{"formula": "V2HgP4O14", "sg": "P-1", "case": "-1% biaxial strain in the (010) plane", "xc": "r²SCAN", "highest spin magnetic moment among all atomic sites [μB]": 1.832}
{"formula": "Ru2LaCaO6", "sg": "Fm-3m", "xc": "HSE06", "highest spin magnetic moment among all atomic sites [μB]": 0.889}